Within r²SCAN, the (100) surface of Ti2TaNbN4 (space group I4/mmm) (6.5 Å film) is found to have a surface energy per unit area of 1.48 J m-2.
Within HSE, the (11$\bar{2}$0) surface plane of LaCaPTe (space group R3m, no. 160) (d$_{slab}$ = 15.1 Å) is found to have a surface energy per unit area of 0.91 J m-2.